| Formula | Space group | System | Theory | Remark | Result |
|---|---|---|---|---|---|
| Rh<sub>2</sub>TiGe | No. 139 | - | r2SCAN | - | bulk modulus 222 GPa |
| MoSSe | Pnnm | As substituting for Se, 1 in 8 | r2SCAN+D3(BJ) | - | computed gap between filled and empty levels 0.000 eV |
| Sr<sub>2</sub>Ca<sub>2</sub>Mg<sub>2</sub>P<sub>2</sub>BiSb | No. 8 | - | PBEsol+D3 | - | electron effective mass 0.28 electron masses |
| PdRh<sub>4</sub>Ti<sub>5</sub> | No. 123 | scandium replacing titanium (Sc<sub>Ti</sub>) (site 1 of 3), 1 in 20 | optPBE-vdW | - | density of states within about 0.4 eV of the Fermi level 1.179 states/eV per atom |
| Co<sub>3</sub>V(0001) | No. 166 | 13.9 Å film | PBEsol | doubtful | magnetic moment 0.31 μB per atom |
| BiSn<sub>4</sub>In<sub>4</sub>Sb<sub>3</sub> | No. 215 | - | r2SCAN+D3(BJ) | doubtful | density of states within about 0.4 eV of the Fermi level 0.334 states/eV per atom |
| NiPtSi | No. 129 | - | PBEsol | without LO-TO splitting | highest zone-center phonon 455 cm⁻¹ |
| Mg5Pd4In4 | I4/m | (101) surface, 9.9 Å film | HSE06 | doubtful: it includes the strain energy of another functional's geometry | surface energy 0.96 J/m² |